Q: What does HSE06 hybrid DFT give for Mg12Se2S21 (P3)?
A: The volume is 19.4 Å³/atom.

Q: What does r2SCAN meta-GGA give for Ba2Ge3O8 (P-3)?
A: The shear modulus G is 37 GPa and the E is 97 GPa.

Task: estimate the r2SCAN meta-GGA result for the Fe-Co-Rh compound Fe3Co3Rh2 (P4/mmm).
Answer: bulk modulus B 205 GPa

Q: What does r2SCAN meta-GGA give for Pt8AsS15 (P2/m)?
A: The magnetization M is 0.00 μB/atom.

Q: What does HSE06 hybrid DFT give for Na4Ga3Ti3O12I (P-43n)?
A: The calculated min. direct gap is 5.08 eV.

Q: What does r2SCAN meta-GGA give for Tb2MnVO8 (terbium manganese vanadium oxide) (I-4m2)?
A: The volume is 13.3 Å³/atom.

Task: estimate the r2SCAN meta-GGA result for the (110) surface of ScCo4Cd (F-43m).
Answer: workfunction 4.09 eV

Task: estimate the HSE06 hybrid DFT result for LaWB4 (lanthanum tungsten boride) (Pbam) (remark: k-mesh untested).
Answer: HSE06 lattice thermal conductivity in the a direction at 300 K from the phonon BTE 26.09 W/(m·K), HSE06-BTE κ_l ∥ b at 300 K 19.11 W/(m·K), κ_L,c (300 K, BTE, HSE06) 53.27 W/(m·K), isotopically pure mean κ_L at 300 K (HSE06, BTE) 34.01 W/(m·K) and κ_ph at 300 K along the most thermally conductive direction, from the BTE at the HSE06 level 53.27 W/(m·K)

Q: What does HSE06 hybrid DFT give for Al2O3 (aluminum oxide) (Cm)?
A: The calculated electronic band gap is 5.32 eV.
Measurements on Al2O3 (α (corundum), R-3c) find a band gap of 9.0 eV (approximate value).

Task: estimate the r2SCAN meta-GGA result for Ag2Ge2Sb2Se5S (Pc).
Answer: calculated min. direct gap 0.96 eV

Q: What does DD-r²SCANH with spin-orbit coupling give for TlIn2P3S12 (C2)?
A: The calculated electronic band gap is 3.05 eV.

Q: What does r2SCAN meta-GGA give for the (11-22) surface of BaNi3Ge2 (barium nickel germanide) (P6_3/mmc) (no spin)?
A: The surface energy γ is 1.11 J/m2.

Task: estimate the AMSET without the carriers' screening of phonons (r²SCAN's bands fitted to HSE06's, with spin-orbit coupling) result for Mg3CdSb8 (magnesium cadmium antimonide) (C222) (temperature: 600, bands: hse06, carriers: electrons, doping: 19).
Answer: polar optical phonon scattering rate of electrons in the pure crystal at 600 K 40.1 per ps and n-type Seebeck coefficient S (10¹⁹ cm⁻³, 600 K, AMSET) -340 uV/K

Q: What does r²SCAN+rVV10 give for the Co-Zn-Sn compound CoZn2Sn (P4_2/mnm)?
A: The volume is 16.7 Å³/atom.

Task: estimate the r²SCAN+U result for La12Cu6O25 (lanthanum copper oxide) (C2).
Answer: shear modulus G 68 GPa and E 175 GPa

Q: What does r2SCAN meta-GGA give for Zn2InOF5 (P2_1)?
A: The r2SCAN electronic dielectric constant is 2.77.